Calculated properties

crystal	symmetry	case	functional	remark	⁶⁹Ga quadrupole coupling constant [MHz]	EFG asymmetry parameter η	N↑ − N↓ in the atom's Voronoi cell [electrons]	l = 0 projected spin population in the atom's PAW sphere [electrons]	atomic p spin population ρ_p (PAW sphere) [electrons]	integrated d spin density inside the atomic PAW sphere [electrons]
wurtzite GaN	P63mc	fluorine-vacancy pair (F_N–V_Ga), charge +2, spin 3/2, about Cs symmetry, nucleus: Ga with 4 N at 1.93 to 1.94 Å, 1.93 Å from the atom with the most spin	hybrid DFT (HSE06)	a state with opposed spins is lower; the ground state is unsure	7.70	0.83	-0.004	-0.006	-0.011	0.010